{"compound": "reaction Ti(CH3)2Cp2* → Ti(CH3)Cp2* + CH3* on Si-terminated C54-TiSi2(111) precovered with 7.7 CH3 per nm²", "system": "surface cell area 1.82 nm²", "method": "rev-vdW-DF2", "remark": "the surface itself rearranges", "length of the breaking Ti-C bond in the transition state [Å]": 2.42, "imaginary frequency of the transition state (magnitude, rigid slab) [cm^-1]": 473, "net Bader charge of the adsorbate at the transition state [e]": -0.06, "zero-point vibrational energy correction to the forward reaction barrier [eV]": 0.00}